Simulation summary

When tetragonal ordered Sn0.5Ge0.5O (space group I4mm, no. 107) is calculated with vdW-DF-C09, the energy relative to the P4/nmm order is 1.168 meV/atom.